Calculated properties

orthorhombic SiP2 in Pbam, temperature: 300, bands: hse06, carriers: holes, doping: 19
functional: AMSET without the carriers' screening of phonons (r²SCAN's bands fitted to HSE06's, with spin-orbit coupling)
p-type Seebeck coefficient S (10¹⁹ cm⁻³, 300 K, AMSET): 368 uV/K

Na3SbS3 in P213
functional: AMSET (r²SCAN's bands fitted to HSE06's, with spin-orbit coupling)
p-type Seebeck coefficient S (10¹⁹ cm⁻³, 300 K, AMSET): 567 uV/K
hole POP scattering rate at 300 K (undoped crystal): 246.6 per ps
ratio of POP to total scattering rate for holes in the pristine crystal at T = 300 K: 90 %

Na2ZrS3 in C2/m, #12, temperature: 300, bands: hse06, carriers: holes, doping: 19
functional: AMSET (r²SCAN's bands fitted to HSE06's, with spin-orbit coupling)
p-type Seebeck coefficient S (10¹⁹ cm⁻³, 300 K, AMSET): 297 uV/K

NaHSe (sodium hydrogen selenide) in R3m, #160, temperature: 300, carriers: holes, doping: 19
functional: AMSET in r²SCAN with spin-orbit coupling
p-type Seebeck coefficient S (10¹⁹ cm⁻³, 300 K, AMSET): 283 uV/K

CaSiAsBr3 in P3m1, #156, temperature: 300, carriers: holes, doping: 19
functional: AMSET in r²SCAN with spin-orbit coupling
p-type Seebeck coefficient S (10¹⁹ cm⁻³, 300 K, AMSET): 285 uV/K

SrAlGeH in P3m1, #156, temperature: 300, bands: hse06, carriers: holes, doping: 19
functional: AMSET without the carriers' screening of phonons (r²SCAN's bands fitted to HSE06's, with spin-orbit coupling)
p-type Seebeck coefficient S (10¹⁹ cm⁻³, 300 K, AMSET): 245 uV/K
AMSET-calculated p-type power factor maximized over carrier concentration at 300 K: 8.2 μW/(cm K²)
maximum p-type thermoelectric figure of merit at 300 K (assumed κ_L): 0.19

NbHS2 in R3m, #160
functional: AMSET (r²SCAN's bands fitted to HSE06's, with spin-orbit coupling)
p-type Seebeck coefficient S (10¹⁹ cm⁻³, 300 K, AMSET): 417 uV/K
hole POP scattering rate at 300 K (undoped crystal): 6.0 per ps